Simulation summary

Compound	Space group	Theory	Result
CaAgAu	C2/m	r2SCAN	interband contribution to ε2 at 3 eV 4.6; interband contribution to ε2 at 5 eV 4.8
Al2Rh5Si	Pbam	r2SCAN	interband contribution to ε2 at 0.5 eV 58; interband contribution to ε2 at 0.75 eV 52; interband contribution to ε2 at 1 eV 47; interband contribution to ε2 at 1.25 eV 35; interband contribution to ε2 at 1.5 eV 32; interband contribution to ε2 at 2 eV 28
AlGa2Rh4Y	R-3m	r2SCAN	interband contribution to ε2 at 3 eV 13; interband contribution to ε2 at 5 eV 7.4
Cu2NbZrGe4	P4mm	r2SCAN	interband contribution to ε2 at 0.5 eV 20; interband contribution to ε2 at 0.75 eV 29; interband contribution to ε2 at 1 eV 33; interband contribution to ε2 at 1.25 eV 31; interband contribution to ε2 at 1.5 eV 35; interband contribution to ε2 at 2 eV 29